First-principles data

crystal & space group & functional & effective mass of electrons [m0] \\
\hline
Cd2HgS2Te & Imm2 & MVS & 0.15 \\